Simulation summary

## NbOCl<sub>3</sub>·H<sub>2</sub>O [P1, triclinic]
DFT-HSE06 results
calculated direct band gap: 4.20 eV

## Bi2ThB2O8 [R-3m]
r2SCAN+rVV10 results
mass density: 9.25 g/cm^3
energy relative to the most stable decomposition products: 94 meV atom⁻¹
E<sub>coh</sub> per atom: 6.06 eV/atom